Within r2SCAN meta-GGA, polar orthorhombic (Pca21) ZrO2 with Si on 3.12% of the cation sites and Ce on 3.12% of the cation sites (stress-free, one quasi-random Zr30SiCeO64 cell) (remark: not checked against measurements; uncertain, as one strain is very soft) is found to have a B_VRH of 187 GPa and a Hill average of the shear modulus, μH of 91 GPa.
the reaction Ir(cod)(Cp)* → Ir(cyclo[CCH2CH2CHCHCH2CH2CH])(Cp)* + H* on Ir(111) precovered with 7.4 O per nm² (1.61 nm² cell, cod: 1,5-cyclooctadiene) was studied in harmonic transition-state theory on r2SCAN+rVV10//rev-vdW-DF2 (remark: the same calculation in rev-vdW-DF2 missed its lab check on clean surfaces' barriers; the barrier may be too high, as the path starts above the reactants' lowest state; may be too fast, as any rise to the separated fragments isn't counted), where its log10(k1/s⁻¹), forward step, T = 200 °C equals 0.9, its log10(k1/s⁻¹), forward step, T = 300 °C equals 3.1 and its log10(k1/s⁻¹), forward step, T = 400 °C equals 4.7.
the F-43m ZnSe host with phosphorus incorporated at 1.56% of the selenium lattice positions (3.4×10²⁰ cm⁻³) (periodically repeated neutral dopants, lattice constants fixed at the undoped r2SCAN values, no SOC) was studied in TASK on r2SCAN geometries (remark: the same calculation in HSE06 missed its lab check), where its computed shift in bandgap energy from the undoped to the doped crystal (host-like band edges) equals -0.066 eV.
Within ωB97M-V//ωB97X-D3(BJ), the gas-phase ligand exchange Cu(dmap)2 + AlH(CH3)2 → CuH(dmap) + Al(dmap)(CH3)2 (dmap: 1-dimethylamino-2-propoxide) is found to have an Eckart transmission coefficient for the highest-energy transition state at 100 °C of 1, an Eckart transmission coefficient for the highest-energy transition state at 200 °C of 1, an Eckart transmission coefficient for the highest-energy transition state at 300 °C of 1 and an Eckart transmission coefficient for the highest-energy transition state at 400 °C of 1.
a three-coordinated Si dangling-bond site (all three neighbours O) near the interface of SiO₂ on a Si(001) substrate, interface model 4 (3.3 Å into the amorphous SiO2 from interface 1, total charge 0, reaction: Si• + HF → Si-F + H) was studied in r2SCAN meta-GGA (remark: one path at one site in one model; the released atom ends up bonded, not free; the reactants have a lower arrangement; not checked against measurements), where its ETS − EIS equals 0.58 eV.
Ga substituting for Si near the Si₃N₄/Al₀.₂₅Ga₀.₇₅N interfaces on both polar faces (0.8 Å into the amorphous Si3N4 from interface 2, the N face, (000-1), of Al0.25Ga0.75N against Si3N4, at a site bonded to 4 N) was studied in HSE06 hybrid DFT (remark: one site in one model; shallow levels aren't counted), where its stable defect charge at EF − EV = 0, with EV that of Al₀.₂₅Ga₀.₇₅N equals 0.00 e and its charge state with the lowest formation energy for EF at the CBM of Al₀.₂₅Ga₀.₇₅N equals -1 e.
An O atom (bonded to 3 In; 3.68 Å from the defect) at interstitial H (charge +1; as a hydroxyl; nearest metals Zn at 2.5 Å, Zn at 2.5 Å, Zn at 2.7 Å, Zn at 2.7 Å and In at 2.8 Å) in amorphous In-Zn mixed oxide with a molar In-to-Zn ratio of 1:2 was studied in LAK on r2SCAN geometries (remark: such values missed their lab check; a learned potential made the glass; the sign means little, as η is near 1), where its ¹⁷O quadrupolar coupling constant C_Q equals -5.25 MHz.
Within r2SCAN meta-GGA, the C–vacancy pair (CGe–VGe) in Ge-I (at the measured lattice, charge -3, C3v symmetry, atom: the defect's C, with 3 Ge as neighbours) (remark: a nearby empty level may soften the modes too much) is found to have an on-site IFC along the stiffest principal axis (rest of the lattice fixed) of 16.6 eV/Å², a second-largest eigenvalue of the single-atom Hessian (all other atoms frozen) of 16.5 eV/Å² and a smallest eigenvalue of the on-site force-constant matrix with all other atoms held fixed of 3.21 eV/Å².
the reaction Co(acac)3* → Co(CH3C(O)CHC(CH2)O)(acac)2* + H* on Co/Si-terminated CoSi(100) precovered with 1.3 acac per nm² (1.56 nm² cell, acac: acetylacetonate) was studied in RPBE//rev-vdW-DF2 (remark: any barrier to entering the layer is left out), where its Ea,app (from the gas-phase reactant) equals 3.78 eV.
An ordered monolayer of the alcohol C10H5F17O (R-OH → RO* + ½ H2, R = 1H,1H,2H,2H-perfluorodecyl) on pristine Au(111) (molecular coverage 3.43 nm⁻², 1 per periodic cell) was studied in rev-vdW-DF2 (remark: this kind of calculation missed its lab check; without the herringbone reconstruction), where its d_SAM (top uncoated-surface atom to top adsorbate atom, excl. H) equals 13.2 Å.
A surface Hf atom (bonded to 3 O, 3 F and H, and to C and Zn of the adsorbate; 2.6 Å below the adsorbate-free surface's top heavy atom) beside intact adsorbed ZnEt2 on amorphous HfO₂ with 6.7 F atoms/nm² (areal coverage of 0.84 per square nanometer) was studied in r2SCAN ΔSCF on r2SCAN+rVV10 geometries (remark: its lab check passed, but had no case like this; one small patch, and a learned potential made the glass; the surface is metastable, as it has a lower form; a bond of the surface opens; less sure for a transition metal in a compound), where its hafnium 4f7/2 core-electron binding energy shift (ΔCEBE) from the same level in the substrate equals 0.57 eV, its Hf 4f7/2 initial-state shift vs. the substrate line equals 0.50 eV and its final-state component of the Hf 4f7/2 CLS (referenced to the substrate line) equals 0.07 eV.
Within r2SCAN+rVV10, a shorted capacitor of wurtzite Al0.86B0.14N (0001) between N-ended WN(0001) electrodes (8 cation planes thick, ordered alloy with zigzag chains of the rarer cation, NiAs-type WN strained to fit the film, abrupt single-domain model, planes counted from the interface that the polarization points away from) (remark: not checked against measurements; the electrode is strained by up to 5.5%; an electrode reconstructed) is found to have an out-of-plane polar offset Δz(cation–anion) at cation plane 7 of 0.57 Å and an out-of-plane polar offset Δz(cation–anion) at cation plane 8 of 0.60 Å.
Within HSE06 on r2SCAN geometries, a Ga atom (bonded to 4 O at 1.81 to 1.93 Å) in amorphous Ga-Zn mixed oxide with a molar Ga-to-Zn ratio of 1:1 (undefected host, quenched structure no. 7) (remark: such values missed their lab check; a learned potential made the glass) is found to have a ⁷¹Ga C_Q of 18.0 MHz.
Within LAK ΔSCF on r2SCAN geometries, an N atom (bonded to 1 Hf at 2.15 Å and 4 Ta at 2.26 to 2.32 Å; 2.7 Å from the defect's centre; 1.0 Å outside the electrode's outer plane) at interstitial H (1.8 Å into the monoclinic HfO2(001) from the electrode's outer plane) in a stack of TaN(001)/m-HfO₂(001)/TaN(001) MIM structure (remark: atoms' shifts narrowly missed their lab check; one small model of the interface; the stack has a lower, rebuilt form) is found to have a N 1s XPS peak position in binding energy (EF = 0, calibrated to one measured peak) of 397.38 eV and a ΔEB(N 1s) relative to the electrode-interior average without the defect of -0.26 eV.
gaseous SiMe(OMe)2 (name: dimethoxo(methyl)silicon) was studied in G0W0@ωB97X-D3(BJ)//ωB97X-D3(BJ) (remark: not checked against measurements), where its binding energy of occupied level 19 counted down from the HOMO, degenerate levels counted once equals 31.0 eV and its binding energy of occupied level 20 counted down from the HOMO, degenerate levels counted once equals 31.5 eV.
dissociation of adsorbed Rh(acac)(CO)₂ into adsorbed Rh(acac)(CO) and CO on Rh(211) holding 11.2 B adatoms per nm² (1.78 nm² cell, acac: acetylacetonate) was studied in rev-vdW-DF2 (remark: this method missed its lab check on clean surfaces' barriers; the surface itself rearranges), where its Ea from the adsorbed reactant equals 0.18 eV and its Ea,app (from the gas-phase reactant) equals -3.19 eV.
S on O's site in HfZrO4 (space group Pc) (on the O site with 2 Hf + 1 Zr neighbours at a mean 2.11 Å, net spin 0 μB at charge +4 and 1 μB at charge +3, in a metastable form at charge +4) was studied in DD-r2SCAN (remark: it has rearranged away from the named sites; one charge is never the lowest (negative U); such values missed their lab check), where its relaxation energy in charge state +4, from the equilibrium geometry of charge state +3 equals 2.24 eV, its Huang–Rhys S of the final charge state +4 after a vertical transition at the geometry of charge state +3 equals 44, its effective vibrational energy ħΩ of the charge +4 state along the +4/+3 configuration coordinate equals 48 meV, its relaxation energy in charge state +3, from the equilibrium geometry of charge state +4 equals 1.86 eV, its Huang–Rhys S of the final charge state +3 after a vertical transition at the geometry of charge state +4 equals 54 and its effective vibrational energy ħΩ of the charge +3 state along the +4/+3 configuration coordinate equals 31 meV.
polar orthorhombic (Pca21) ZrO2 ((101) film at -1% biaxial strain, uniform polarization reversal through the tetragonal structure) was studied in HSE06 on r2SCAN+rVV10 geometries (remark: not checked against measurements), where its activation barrier for ferroelectric switching equals 42.7 meV per formula unit.
Within r2SCAN meta-GGA, Ar_i at the undissociated 60° dislocation core in Si (space group Fd3̄m, cubic) (Burgers vector 1/2⟨110⟩, line along ⟨110⟩, glide plane (111), core structure: glide set, with a 5/7 ring and its core atoms paired along the line, one defect per 15.4 Å of line) (remark: this method missed its lab check; the clean dislocation would itself be charged) is found to have a defect–dislocation binding energy for q = 0, positive for attraction of 4.91 eV.
The B-vacancy pair (BN–VN) in h-BN (at the measured lattice, charge 0, spin 1/2, about Cs symmetry, nucleus: B with 2 N at 1.43 to 1.46 Å, 3.56 Å from the atom with the most spin) was studied in HSE06 hybrid DFT (remark: in a test radical the isotropic part was over 25% off the all-electron value), where its ¹¹B Fermi contact term A_iso equals -7.39 MHz and its dipolar hyperfine coupling T of ¹¹B (A∥ = a_iso + 2T) equals 1.15 MHz.
The Ca-vacancy pair (CaAl–VAl) in α-Al₂O₃ (space group R3̄c, rhombohedral) (charge -3, spin 1/2, about C1 symmetry, nucleus: O with 3 Al at 1.79 to 1.91 Å, 2.2 Å from the atom with the most spin) was studied in DD-PBE0 on HSE06 geometries, where its ¹⁷O A_iso equals -65.7 MHz, its ¹⁷O anisotropic HFCC A_aniso (A∥ = A_iso + 2A_aniso) equals -37.0 MHz, its ¹⁷O CQ equals 5.69 MHz and its site spin magnetisation (Voronoi-cell integration) equals 0.217 electrons.
Within RPBE, C diffusion along the coincidence interface of Mo(110) with bcc Ta(110) (matched at 9:8 surface cells, rotated by 19.5°, Ta strained by 1.1% and 1.1%) (remark: the same calculation in r2SCAN missed its lab check; an idealized interface; metastable, as the host can rebuild around the defect; the defect probably lies lower away from the interface; an atom of the conductor has entered the other material) is found to have an E(C_i) − E(most stable C state there) of 0.00 eV.
A Cl atom (bonded to Al; accepting 2 H bonds from N; one of 3 alike) of intact adsorbed AlCl3 on TiN(111), with a full layer of NH in the places of the next N (coverage 1.08 per nm²) was studied in r2SCAN+rVV10 (remark: an idealized termination; a bond of the surface opens), where its bond distance R(Cl–Al) equals 2.17 Å, its shortest d(H···A) of the accepted N–H···A hydrogen bonds equals 2.32 Å and its height above the topmost non-hydrogen atom of the adsorbate-free surface equals 2.8 Å.
neutral Nb–O bond hydrolysis in NbO(OH)₂–ONbO(OH)₂ (Nb₂O₅ cluster model) in water (extra explicit H2O: 3, medium: pure water, reaction: hydrolysis) was studied in ωB97M-V/C-PCM//B3LYP-D4 (remark: this method missed its lab check; the change with temperature is unreliable; the metal has fewer neighbors than in many solids, so may react far more easily than its film; the metal may hold too few waters; ωB97M-V's barriers on metals are below measured ones; forms with a further bridge, which can be much lower, were left out), where its log10 of the pseudo-first-order Eyring rate constant per bond in s⁻¹ at 80 °C in pure water equals 5.2 and its log10 of the pseudo-first-order Eyring rate constant per bond in s⁻¹ at 160 °C in pure water equals 6.5.